| formula | space group | case | method | interatomic distance d_C–Mo from the defect C, averaged over 3 adjacent Mo atoms [Å] |
|---|---|---|---|---|
| 2H-MoS2 | P63/mmc | C on S's site next to a vacancy of S, 2H polytype, at the measured lattice, charge 0, C3v symmetry | RPBE | 1.967 |